Calculated properties

Al3 Ta1 (space group No. 139) (D0₂₂-type, [1-10] shear on (110), only the resolved shear stress nonzero) was studied in PBEsol (remark: past the first instability in r2SCAN), where its shear force per unit deformed area at 17.5% shear strain equals 10.3 GPa, its shear force per unit deformed area at 19.2% shear strain equals 10.2 GPa and its shear force per unit deformed area at 21% shear strain equals 9.75 GPa.